{"formula": "h-WO3(11-20)", "sg": "P6/mmm, #191", "case": "film thickness 12.4 Å", "xc": "HSE", "E_vac − E_CBM [eV]": 6.15, "observed": "WO3 (P21/c): electron affinity = 6.4 eV"}
{"formula": "TaGa2Ag", "sg": "Fmmm, #69", "xc": "GGA-PBE", "calculated energy gap [eV]": 0.00}
{"formula": "RuRhAgAl(110)", "sg": "F-43m, #216", "case": "film thickness 4.4 Å", "xc": "GGA-PBE", "mean density of states in a window of roughly ±0.2 eV centred on EF [states/eV per atom]": 1.808}
{"formula": "wurtzite InN(11-20)", "case": "film thickness 7.2 Å", "xc": "PBE+D3(BJ)", "ionisation energy [eV]": 5.33}
{"formula": "ordered CuGa0.5Al0.5O2(11-20)", "sg": "P-3m1, #164", "case": "film thickness 7.4 Å", "xc": "revPBE+D3(BJ)", "E_vac − E_CBM [eV]": 3.67}
{"formula": "TaFe", "sg": "Pm-3m", "xc": "PET-OMat-S (machine-learned potential)", "Debye temperature from elastic constants [K]": 288.3}
{"formula": "ordered GeS0.5Se0.5", "case": "2D slab", "xc": "HSE", "ionisation energy [eV]": 4.57}
{"formula": "AlInN2", "sg": "Cm", "xc": "GGA-PBEsol", "static dielectric constant": 10.9}
{"formula": "ordered Cd0.5Zn0.5Te(11-20)", "sg": "P3m1, #156", "case": "film thickness 9.0 Å", "xc": "HSE06@PBE", "calculated energy gap [eV]": 2.41}
{"formula": "W2SSe3", "sg": "P3m1", "xc": "r²SCAN", "calculated width of the largest electronic gap close to EF [eV]": 0.931, "calculated energy separation between the highest filled and lowest empty states [eV]": 0.931}
{"formula": "SnSi5", "sg": "P2/m, #10", "case": "Sb-for-Sn substitution, 1 of 4 replaced", "xc": "GGA-PBE", "energy of substitution [eV]": 0.42}
{"formula": "SrSnS3", "sg": "Pnma, #62", "xc": "r²SCAN", "unit cell dimension a [Å]": 8.339, "cell length b [Å]": 3.888, "unit cell dimension c [Å]": 14.18}
{"formula": "HgSbTe2(11-20)", "sg": "P-6m2, #187", "case": "film thickness 7.7 Å", "xc": "GGA-PBE", "nearest-neighbor distance averaged over all atoms [Å]": 2.894, "height difference between the highest and lowest nuclei in the film [Å]": 5.706, "shortest interatomic distance [Å]": 2.848}
{"formula": "CuAl7", "sg": "C2/m, #12", "case": "Cd-for-Al substitution (site 1 of 4), 1 of 21 replaced", "xc": "PET-MAD-S 1.6 (machine-learned potential)", "energy of substitution [eV]": 0.68}
{"formula": "HfTa3Se8", "sg": "Pmmm", "xc": "GGA-PBEsol", "formation energy per atom [eV per atom]": -0.72}
{"formula": "ordered HfGe0.5Si0.5O4", "sg": "I-4, #82", "xc": "GGA-PBE", "mean atomic volume [Å3/atom]": 10.3}
{"formula": "epsilon-TiH2(101)", "sg": "I4/mmm, #139", "case": "film thickness 12.6 Å", "xc": "GGA-PBEsol", "mean density of states in a window of roughly ±0.2 eV centred on EF [states/eV per atom]": 0.507}
{"formula": "ordered CdS0.6Se0.4(11-20)", "sg": "R3m, #160", "case": "film thickness 8.4 Å", "xc": "LDA", "ionisation energy [eV]": 6.07}
{"formula": "MnNiAl2", "sg": "P4/mmm", "case": "(110) surface, 3.9 Å film", "xc": "LDA", "nearest-neighbor distance averaged over all atoms [Å]": 2.420, "height difference between the highest and lowest nuclei in the film [Å]": 2.225, "shortest interatomic distance [Å]": 2.414}
{"formula": "ZrTe", "sg": "P-6m2", "case": "(11-20) surface, 15.2 Å film", "xc": "GGA-PBEsol", "calculated energy gap [eV]": 0.00}
{"formula": "In2GaN3", "sg": "P63mc, #186", "case": "O-for-N substitution (next to 1 Ga and 3 In), 1 of 18 replaced", "xc": "GGA-PBE", "remark": "doubtful: it includes the strain energy of another functional's geometry", "energy of substitution [eV]": -2.36}
{"formula": "TiTaC2", "sg": "R-3m", "xc": "GGA-PBEsol", "mean atomic volume [Å3/atom]": 10.5}
{"formula": "BiSbTe3", "sg": "P2/m, #10", "case": "2D slab, 2-layer", "xc": "optB88-vdW", "remark": "doubtful: it includes the strain energy of another functional's geometry", "cleaving energy [J m⁻²]": 0.29}
{"formula": "Hf3S4Se2", "sg": "P-3m1, #164", "case": "As-for-Se substitution, 1 of 8 replaced", "xc": "PBE+D3(BJ)", "energy of substitution [eV]": 2.14}